At the RPBE//r²SCAN+rVV10 level, the removal of one surface atom as H2O(g) on initially bare m-ZrO₂(1̄11) after adsorption of 1.5 HCl/nm² (1.33 nm² cell) (remark: not checked against measurements; an upper bound) shows a lowest removal energy found among the sites, with any ligands supplied by the surface of 1.53 eV. According to rev-vdW-DF2//r²SCAN+rVV10, the removal of one surface atom as AlBr(g) on Al(110) surface carrying 17.8 adsorbed bromine atoms per nm², with no termination before adsorption (0.90 nm² cell) (remark: not checked against measurements; a rebuilt layer, which a real surface needn't reach; an upper bound) has a lowest removal energy found among the sites, with any ligands supplied by the surface of 0.36 eV. At the HSE06//r²SCAN+rVV10 level, the removal of one surface atom as HfCl4(g) on aminated monoclinic HfO₂(001) slab (bridging NH₂: 3.8 nm⁻², bridging OH: 3.8 nm⁻²) with 7.6 HCl nm⁻² adsorbed (1.05 nm² cell) (remark: not checked against measurements; a rebuilt layer, which a real surface needn't reach; an upper bound; the starting surface has a lower form) shows a lowest removal energy found among the sites, with any ligands supplied by the surface of 2.32 eV. According to RPBE//r²SCAN+rVV10, the removal of one surface atom as InCl3(g) on otherwise bare amorphous InGaZnO₄ slab carrying 6.0 adsorbed HCl per nm² (1.16 nm² cell) (remark: not checked against measurements; a rebuilt layer, which a real surface needn't reach; an upper bound; one patch of a glass that a learned potential made) has a lowest removal energy found among the sites, with any ligands supplied by the surface of 1.13 eV. According to rev-vdW-DF2//r²SCAN+rVV10, the removal of one surface atom as LaCl3(g) on reconstructed hydroxylated hexagonal La₂O₃(0001) (OH-terminated) with 10.0 OH/nm² replaced by Cl (1.20 nm² cell) (remark: not checked against measurements; a rebuilt layer, which a real surface needn't reach; an upper bound) has a lowest removal energy found among the sites, with any ligands supplied by the surface of 4.75 eV. According to HSE06//r²SCAN+rVV10, the removal of one surface atom as GeF4(g) on initially bare Si0.5Ge0.5(100), with buckled dimers (p(2×2)), after adsorbing 13.1 F per nm² (1.23 nm² cell) (remark: not checked against measurements; a rebuilt layer, which a real surface needn't reach; an upper bound; one random arrangement of the alloy) has a lowest removal energy found among the sites, with any ligands supplied by the surface of 4.41 eV. According to r²SCAN+rVV10, the removal of one surface atom as SiCl(g) on silicon (111) surface, fully hydrogen-terminated with one H per top Si atom, after adsorbing 0.9 HCl per nm² (1.15 nm² cell) (remark: not checked against measurements; a rebuilt layer, which a real surface needn't reach; an upper bound) has a lowest removal energy found among the sites, with any ligands supplied by the surface of 6.39 eV. At the r²SCAN+rVV10 level, the removal of one surface atom as H2O(g) on rearranged model of OH-containing a-Al₂O₃ with HF adsorbed at an areal density of 0.9 nm⁻² (1.11 nm² cell) (remark: not checked against measurements; a rebuilt layer, which a real surface needn't reach; an upper bound; one patch of a glass that a learned potential made) shows a lowest removal energy found among the sites, with any ligands supplied by the surface of 1.26 eV. According to rev-vdW-DF2//r²SCAN+rVV10, the removal of one surface atom as MgF2(g) on HF-adsorbed MgO(100) (surface density 8.5 HF nm⁻², no preadsorbed species) (1.41 nm² cell) (remark: not checked against measurements; a rebuilt layer, which a real surface needn't reach; an upper bound) has a lowest removal energy found among the sites, with any ligands supplied by the surface of 4.98 eV. According to HSE06//r²SCAN+rVV10, the removal of one surface atom as CH4(g) on 4H-SiC(0001), with one H on each top Si atom, after adsorbing 12.2 H per nm² (0.98 nm² cell) (remark: not checked against measurements; a rebuilt layer, which a real surface needn't reach; an upper bound; on the hexagonally stacked one of this polytype's two terraces) has a lowest removal energy found among the sites, with any ligands supplied by the surface of -0.21 eV. At the RPBE//r²SCAN+rVV10 level, the removal of one surface atom as TiCl4(g) on initially bare anatase TiO2(101), after replacing 3.4 O per nm² by 2 Cl each (1.16 nm² cell) (remark: not checked against measurements; an upper bound) shows a lowest removal energy found among the sites, with any ligands supplied by the surface of 0.03 eV. At the RPBE//r²SCAN+rVV10 level, the removal of one surface atom as Ni(g) on initially bare NiAl(110), after adsorbing 13.0 I per nm² (0.92 nm² cell) (remark: not checked against measurements; a rebuilt layer, which a real surface needn't reach; an upper bound) shows a lowest removal energy found among the sites, with any ligands supplied by the surface of 2.52 eV. According to r²SCAN+rVV10, the removal of one surface atom as H2O(g) on α-cristobalite SiO₂(101) with 4.9 × 10^14 cm⁻² single silanols, after adsorbing 4.9 × 10^14 cm⁻² HCl (1.63 nm² cell) (remark: not checked against measurements; an upper bound) has a lowest removal energy found among the sites, with any ligands supplied by the surface of 0.97 eV. According to rev-vdW-DF2//r²SCAN+rVV10, the removal of one surface atom as TiCl4(g) on initially bare TiN(100), after adsorbing 5.6 Cl per nm² (0.71 nm² cell) (remark: not checked against measurements; an upper bound) has a lowest removal energy found among the sites, with any ligands supplied by the surface of 4.73 eV. According to r²SCAN+rVV10, the removal of one surface atom as SiF4(g) on rearranged form of amorphous Si3N4 with F and NH, after replacing 2.6 N per nm² by 3 F each (1.16 nm² cell) (remark: not checked against measurements; a rebuilt layer, which a real surface needn't reach; an upper bound; one patch of a glass that a learned potential made) has a lowest removal energy found among the sites, with any ligands supplied by the surface of 3.78 eV. At the rev-vdW-DF2//r²SCAN+rVV10 level, the removal of one surface atom as Cu(g) on initially bare Cu(110), after adsorbing 22.3 H per nm² (0.72 nm² cell) (remark: not checked against measurements; an upper bound) shows a lowest removal energy found among the sites, with any ligands supplied by the surface of 3.86 eV. At the HSE06//r²SCAN+rVV10 level, the removal of one surface atom as GaCl3(g) on GaN(0001) with every outermost Ga singly capped (OH:H₂O = 3:1), after adsorptive uptake of 3.8 HCl nm⁻² (1.05 nm² cell) (remark: not checked against measurements; a rebuilt layer, which a real surface needn't reach; an upper bound; the polar slab has an unscreened field; the starting surface has a lower form) shows a lowest removal energy found among the sites, with any ligands supplied by the surface of 3.34 eV. At the r²SCAN+rVV10 level, the removal of one surface atom as Ni(g) on fluorine-modified NiSi(010) (initially bare, 14.2 adsorbed F/nm², Pnma indexing with b as the smallest lattice constant) (1.13 nm² cell) (remark: not checked against measurements; a rebuilt layer, which a real surface needn't reach; an upper bound; the starting surface has a lower form) shows a lowest removal energy found among the sites, with any ligands supplied by the surface of 4.88 eV. According to HSE06//r²SCAN+rVV10, the removal of one surface atom as InF(g) on F-adsorbed InP(110) (θ = 8.2 F/nm², initially adsorbate-free surface) (1.47 nm² cell) (remark: not checked against measurements; a rebuilt layer, which a real surface needn't reach; an upper bound) has a lowest removal energy found among the sites, with any ligands supplied by the surface of 3.13 eV. At the rev-vdW-DF2//r²SCAN+rVV10 level, the removal of one surface atom as H2O(g) on hydroxylated β-Ga₂O₃(010) (5.8 terminal and 5.8 bridging OH/nm²) after adsorption of 5.8 HCl/nm² (1.37 nm² cell) (remark: not checked against measurements; a rebuilt layer, which a real surface needn't reach; an upper bound) shows a lowest removal energy found among the sites, with any ligands supplied by the surface of 0.77 eV. At the HSE06//r²SCAN+rVV10 level, the removal of one surface atom as ZnF2(g) on reconstruction of the F-bearing fluorinated (101̄0) face of hexagonal wurtzite ZnO, after HF adsorption (4.5 molecules nm⁻²) (1.34 nm² cell) (remark: not checked against measurements; a rebuilt layer, which a real surface needn't reach; an upper bound) shows a lowest removal energy found among the sites, with any ligands supplied by the surface of 1.90 eV. At the rev-vdW-DF2//r²SCAN+rVV10 level, the removal of one surface atom as H2O(g) on HF/Y₂O₃(111) (bixbyite phase, coverage 6.2 nm⁻², clean starting surface) (1.94 nm² cell) (remark: not checked against measurements; a rebuilt layer, which a real surface needn't reach; an upper bound) shows a lowest removal energy found among the sites, with any ligands supplied by the surface of 0.73 eV. At the r²SCAN+rVV10 level, the removal of one surface atom as Ir(g) on pristine Ir(100) surface (1.18 nm² cell) (remark: not checked against measurements; an upper bound) shows a lowest removal energy found among the sites, with any ligands supplied by the surface of 8.32 eV. At the RPBE//r²SCAN+rVV10 level, the removal of one surface atom as W(g) on W(110) surface carrying 1.2 adsorbed oxygen atoms per nm², with no termination before adsorption (0.85 nm² cell) (remark: not checked against measurements; an upper bound) shows a lowest removal energy found among the sites, with any ligands supplied by the surface of 8.77 eV. According to rev-vdW-DF2//r²SCAN+rVV10, the removal of one surface atom as SnF4(g) on hydroxylated rutile SnO2(110), with 4.7 terminal OH and 4.7 bridging OH per nm², after replacing 7.0 OH per nm² by F (1.29 nm² cell) (remark: not checked against measurements; an upper bound; sensitive to the slab's thickness) has a lowest removal energy found among the sites, with any ligands supplied by the surface of 6.19 eV. At the r²SCAN+rVV10 level, the removal of one surface atom as RuBr3(g) on Ru(0001) surface carrying 4.0 adsorbed bromine atoms per nm², with no termination before adsorption (0.76 nm² cell) (remark: not checked against measurements; an upper bound) shows a lowest removal energy found among the sites, with any ligands supplied by the surface of 10.19 eV. At the RPBE//r²SCAN+rVV10 level, the removal of one surface atom as Pd(g) on Pd(110) surface carrying 7.0 adsorbed chlorine atoms per nm², with no termination before adsorption (0.86 nm² cell) (remark: not checked against measurements; an upper bound; its electronic state is in doubt; r2SCAN+rVV10's magnetism here may be an artefact) shows a lowest removal energy found among the sites, with any ligands supplied by the surface of 3.10 eV. At the rev-vdW-DF2//r²SCAN+rVV10 level, the removal of one surface atom as Ni(g) on Ni(111) surface carrying 9.6 adsorbed sulfur atoms per nm², with no termination before adsorption (0.62 nm² cell) (remark: not checked against measurements; a rebuilt layer, which a real surface needn't reach; an upper bound; its electronic state is in doubt) shows a lowest removal energy found among the sites, with any ligands supplied by the surface of 5.04 eV. According to rev-vdW-DF2//r²SCAN+rVV10, the removal of one surface atom as RuF5(g) on initially bare RuAl(110), after adsorbing 23.9 F per nm² (1.00 nm² cell) (remark: not checked against measurements; a rebuilt layer, which a real surface needn't reach; an upper bound; r2SCAN+rVV10's magnetism here may be an artefact) has a lowest removal energy found among the sites, with any ligands supplied by the surface of 11.61 eV. At the HSE06//r²SCAN+rVV10 level, the removal of one surface atom as SO2(g) on O-substituted monolayer MoS₂ (0.7 S replaced per nm², 2 O per replaced S) (1.40 nm² cell) (remark: not checked against measurements; an upper bound) shows a lowest removal energy found among the sites, with any ligands supplied by the surface of 4.54 eV. According to rev-vdW-DF2//r²SCAN+rVV10, the removal of one surface atom as SiH4(g) on rearranged form of bare C54-TiSi2(001), after adsorbing 3.8 H per nm² (1.57 nm² cell) (remark: not checked against measurements; an upper bound) has a lowest removal energy found among the sites, with any ligands supplied by the surface of 1.00 eV. According to HSE06//r²SCAN+rVV10, the removal of one surface atom as GaF(g) on HF-adsorbed GaAs(110) (surface density 2.2 HF nm⁻², no preadsorbed species) (1.35 nm² cell) (remark: not checked against measurements; an upper bound) has a lowest removal energy found among the sites, with any ligands supplied by the surface of 2.46 eV.